According to r2SCAN, monoclinic Ag₂PdPt₃S₈ [No. 10] has an elastic stiffness C46 of -8.2 GPa.
According to r2SCAN, orthorhombic Pd₃Cu₂In [No. 65] has a 5p orbital population per In atom (occupied states) of 2.1 and a mean energy of the filled indium 5p states measured from the Fermi level of -3.95 eV.